{"formula": "gaseous Ta(NtBu)F", "case": "name: (tert-butylimido)fluorotantalum", "xc": "ωB97X-D3(BJ)", "zero-point energy [eV]": 3.509}
{"formula": "zinc-blende InAs", "sg": "F-43m", "case": "interstitial Cl", "xc": "HSE06 hybrid DFT", "remark": "a lower state may be missing; this method missed its lab check", "q_max (stable charge states) [e]": 1, "lowest charge state that is stable [e]": 0.00}
{"formula": "wurtzite AlN containing 25 at.% scandium relative to total cations", "case": "(0001) film, 0% biaxial strain, one Al36Sc12N48 SQS", "xc": "DFT-LDA", "remark": "the same calculation in r2SCAN+rVV10 missed its lab check", "piezoelectric coupling coefficient kt^2 [%]": 19.6}
{"formula": "bare Cu(111)", "case": "reaction IMe → C5H7N2* + H* (by C-H scission; IMe = 1,3-dimethylimidazol-2-ylidene), 0.88 nm² cell, gas at 10 Pa", "xc": "transition-state theory on optB88-vdW//r2SCAN+rVV10", "remark": "r2SCAN+rVV10 missed its lab check on sticking probabilities", "Arrhenius activation energy of the reaction from the adsorbed state at 250 °C [eV]": 1.11, "log10(k/s⁻¹) from the adsorbed state at 250 °C": 1.6, "decadic logarithm of the reverse reaction rate constant, k in s⁻¹, at 250 °C": 5.4, "log10 of the reaction probability per impingement at T = 250 °C": -1.7}
{"formula": "gas-phase dissociative ionization e⁻ + BMe(NH2)2 → B(NH2)2 + CH3⁺ + 2 e⁻", "xc": "ωB97M-V//ωB97X-D3(BJ)", "remark": "not checked against measurements", "thermochemical onset at 0 K [eV]": 14.29}
{"formula": "one Ti atom on free-standing monolayer 1H-WS2 with two neighbouring S vacancies in the upper face", "case": "where it lands from below", "xc": "r2SCAN+rVV10", "Bader charge of Ti [e]": 1.30, "Hirshfeld spin moment of Ti [Bohr magnetons]": 1.81, "total magnetization [Bohr magnetons]": 2, "shortest Ti–S distance d_min [Å]": 2.38, "shortest Ti–W distance d_min [Å]": 3.04}
{"formula": "germanium-doped R3m InGaZnO4 with a dopant concentration of 1.4×10²¹ cm⁻³ (11.1% of the gallium sites)", "case": "crystal with separate Ga and Zn layers, neutral dopants in a periodic supercell, undoped r2SCAN lattice parameters, without SOC", "xc": "r2SCAN meta-GGA", "remark": "the same calculation in HSE06 missed its lab check", "Moss–Burstein shift from rigid-band filling of the pure host to the same electron concentration [eV]": 1.350, "electron optical mass (pristine host, rigid-band model, same carrier concentration) [m0]": 0.467, "unscreened plasma energy of the undoped host in the rigid-band approximation at the same electron concentration [eV]": 2.01}
{"formula": "Σ17 (530)[001] symmetric tilt grain boundary in rock-salt TiN", "xc": "PBEsol + Landauer transport", "remark": "the same calculation in r2SCAN missed its lab check on pure metals' clean boundaries", "area-specific resistance [fΩ m²]": 0.855, "average reflection probability R [%]": 51.3, "specific Landauer conductance (per unit area) [×10¹⁵ S/m²]": 0.6004}
{"formula": "fifth intermediate in the aqueous cleavage of the Si-N bond of SiF3-NHSiH3 (a cluster model of silicon nitride) by water (helped by H2SO4)", "case": "3 further explicit waters, etchant at 1 mol/L, its parts already together, associative path; at this point: adduct", "xc": "ωB97M-V/SMD//B3LYP-D4", "Wiberg bond order (WBO) of the silicon–nitrogen bond to the leaving group": 0.46, "IAO atomic charge at the Si centre [e]": 2.00, "leaving N atom charge (IAO) [e]": -0.95, "Si-O Wiberg bond order (new bond)": 0.72}
{"formula": "gas-phase dissociation YCl2(OiPr) → YCl(OiPr) + Cl", "xc": "PBE0-D3(BJ)//ωB97X-D3(BJ)", "remark": "not checked against measurements", "ΔE_diss(0 K) [eV]": 5.20}
{"formula": "bare Co(0001)", "case": "reaction BuPO3H2 → C4H10O3P* + H* (by C-H scission; BuPO3H2 = butylphosphonic acid), 1.47 nm² cell", "xc": "RPBE//r2SCAN+rVV10", "remark": "r2SCAN+rVV10 missed its lab check on barriers", "Ea from the adsorbed state [eV]": 1.14, "ETS relative to the separated reactants [eV]": 1.34}
{"formula": "a-HfO2 with an OH site density of 6.7 sites/nm²", "case": "reaction O-H* + HfCpCl3 → O-Hf(C5H5)Cl2* + HCl (HfCpCl3 = trichloro(cyclopentadienyl)hafnium) at a full inhibitor layer of bis(dimethylamino)dimethylsilane (bound by SiMe2(NMe2)2 + H* → SiC4H12N* + C2H7N; 1.7 per nm²), less one molecule per cell,, 1.19 nm² of surface per supercell", "xc": "rev-vdW-DF2//r2SCAN+rVV10", "remark": "not checked against measurements; one patch of a glass that a learned potential made; the separated products may be too high", "ΔE_rxn (separated reactants → separated products) [eV]": -0.50}
{"formula": "amorphous indium-zinc oxide (1:3 In:Zn)", "case": "O atom (neighbours Zn at 1.98 Å (which has 4 O), Zn at 2.04 Å (4 O), Zn at 2.15 Å (5 O), In at 2.29 Å (5 O), Zn at 2.29 Å (5 O)), quenched structure 2, no defects, broadening of 1 eV, energy axis shifted so the ZnO peak matches experiment", "xc": "LAK with a full core hole on r2SCAN geometries", "remark": "such values missed their lab check; a learned potential made the glass", "oxygen K-edge photoabsorption onset (defined by σ reaching 0.25 Mb) [eV]": 531.65, "absorption-weighted mean photon energy ⟨E⟩ at the O K edge from 528 to 548 eV [eV]": 538.28, "O K-edge XANES peak energy (peak 1 of 3) [eV]": 535.0, "energy of the 2nd of 3 maxima in the oxygen K-edge X-ray absorption spectrum [eV]": 537.3, "O K-edge XANES peak position (peak 3 of 3) [eV]": 547.1}
{"formula": "surface reaction Al(N(CH3)2)Cl(ads) → Al(N(CH3)2)(ads) + Cl(ads) on Al3Ta(110) with Al termination", "xc": "optB88-vdW//rev-vdW-DF2", "remark": "this method puts whole depositions too far uphill", "reaction energy for separately adsorbed reactants and products [eV]": 0.76}
{"formula": "gas-phase dissociative electron attachment e⁻ + Ru(dmpd) → Ru⁻ + dmpd", "case": "dmpd: 2,4-dimethylpentadienyl", "xc": "CCSD(T)//ωB97X-D3(BJ)", "remark": "not checked against measurements; some of this molecule's thresholds have a large triples correction; an atom's spin-orbit lowering may be too small", "thermochemical onset at 0 K [eV]": 2.22}
{"formula": "amorphous InGaZnO4", "case": "In atom (bonded to 5 O at 2.07 to 2.26 Å), defect-free, quenched sample 7", "xc": "r2SCAN meta-GGA", "remark": "such values missed their lab check, which had only other elements; a learned potential made the glass", "indium-115 quadrupolar coupling C_Q [MHz]": -171, "quadrupolar asymmetry": 0.24}
{"formula": "O interstitial in 2:1:2 (In:Ga:Zn) amorphous In-Ga-Zn oxide", "case": "site forming a peroxide in charge state 0, one O bonded to Zn (1.95 Å) and In (2.14 Å), the other to two In (2.17 and 2.34 Å)", "xc": "HISS", "remark": "a learned potential made the glass; not checked against measurements, and a related check on crystals missed; one site in one model", "charge-state transition level (0/-2) under the CBM [eV]": 0.89, "charge-state transition level (0/-2) referenced to the VBM [eV]": 2.43}
{"formula": "Ge", "case": "V_{Ge}-V_{Ge} complex, at the measured lattice, charge -3, spin 1/2, about C1 symmetry, nucleus: Ge with 3 Ge at 2.49 to 2.53 Å, 4.28 Å from the atom with the most spin", "xc": "HSE06 hybrid DFT", "remark": "probably depends on the cell's size; sensitive to the k-mesh; rough, as it's sensitive to the k-mesh; the isotropic part lacks core polarization", "principal HFCC A(⁷³Ge), smallest in magnitude [MHz]": 41.0, "principal HFCC A(⁷³Ge), intermediate in magnitude [MHz]": 41.9, "largest-magnitude principal value of the ⁷³Ge hyperfine tensor [MHz]": 45.8}
{"formula": "isolated neutral K–Sb atom pair", "case": "collision: head-on, energy: CM frame, electronic state: lowest found", "xc": "scalar-relativistic MP2", "remark": "not checked against measurements", "turning-point distance for a collision energy of 1000 eV [Å]": 0.602, "turning-point distance for a collision energy of 3000 eV [Å]": 0.4074}
{"formula": "orthorhombic Hf0.5Zr0.5O2 between TiN(111) electrodes", "case": "O atom (bonded to 3 Ti at 1.99 to 2.13 Å and 1 Zr at 2.03 Å; 1.1 Å outside the electrode's outer plane that the polarization points towards) in a stack", "xc": "LAK ΔSCF on r2SCAN geometries", "remark": "atoms' shifts narrowly missed their lab check; one small model of the interface; the stack's own moments are left out; the oxide's binding energies are probably too high", "O 1s BE (vs. EF, calibrated to one measured line) [eV]": 531.01}
{"formula": "SiH3OCH(CH2N(CH3)2)(CH3)(ad) on the (100) face of delta-phase Ni2Si ending in a layer of Ni (b axis shortest, c axis longest)", "xc": "rev-vdW-DF2", "remark": "this method missed its lab check on binding energies; some starts fell apart, so it may be short-lived", "harmonic Gibbs free energy of adsorption at 10 Pa and 200 °C [eV]": -1.58, "harmonic Gibbs free energy of adsorption at 10 Pa and 300 °C [eV]": -1.27, "harmonic Gibbs free energy of adsorption at 10 Pa and 400 °C [eV]": -0.95}
{"formula": "reaction Ru(MeCp)2(g) + 31/2 O2(g) → Ru(s) + 12 CO2(g) + 7 H2O(g)", "xc": "ωB97M(2) with measured sublimation enthalpies", "remark": "the same calculation in ωB97M-V missed its lab check", "ΔHr at 298 K [eV]": -66.44}
{"formula": "the reaction PH3* → PH2* + H* on Si-terminated tetragonal MoSi2(112)", "xc": "rev-vdW-DF2", "remark": "the saddle has no imaginary mode on a rigid slab", "phosphorus-hydrogen distance in the activated complex (bond being broken) [Å]": 1.53, "net charge on the adsorbate at the saddle point (Bader partitioning) [e]": -0.10, "ZPE correction to the forward barrier [eV]": -0.03}
{"formula": "Co adatom on free-standing monolayer phosphorene", "xc": "r2SCAN+rVV10 with spin–orbit coupling", "remark": "the same atoms are lower as another defect; such values missed their lab check", "charge-state transition level (+1/0) referenced to the VBM [eV]": 0.28, "charge-state transition level (+1/0) under the CBM [eV]": 0.75, "ε(+1/0) vs. vacuum [eV]": -4.92, "charge-state transition level (0/-1) referenced to the VBM [eV]": 1.34, "charge-state transition level (0/-1) under the CBM [eV]": -0.31, "ε(0/-1) vs. vacuum [eV]": -3.86}